When Ge2SnSi5 in R3m is calculated with GFN1-xTB (tight binding) (remark: doubtful: the cell and its end members may not have kept one structure), the energy relative to the composition-weighted average of GeSi3 and GeSn3 in their R3m forms is 51.16 meV per atom.